Computed values

Pca2_1 HfO2:Ca with 3.12% Ca on the cation sublattice and 1.56% compensating plus 3.12% uncompensated V_O on the O sublattice, fully relaxed, single Hf31CaO61 SQS by r2SCAN+rVV10 (remark: not checked against measurements) → lattice constant a 5.235 Å, b 5.015 Å, c-axis lattice parameter 5.049 Å
splitting of the silicon–chlorine bond of Si(SiH3)3–Cl (a cluster mimicking silicon etched with a halogen) by OH⁻ in water, 1 explicit waters beyond the reactants, c(etchant) = 1 mol/L, direct, no adduct by ωB97M-V/SMD//B3LYP-D4 (remark: this method missed its lab check; rough, as its top isn't a saddle; with so few waters the barrier may be far off) → activation free energy at 25 °C (largest rise from the reactants or any earlier minimum) 28.5 kJ/mol, log10(k_Eyring/s⁻¹) per bond at 25 °C with 1 mol/L etchant 7.8, Eyring log(k2/M⁻¹ s⁻¹) per bond at 25 °C and infinite dilution 7.8